Within LDA, KSbS in P21/m is found to have a mean atomic volume of 32.5 Å^3/atom.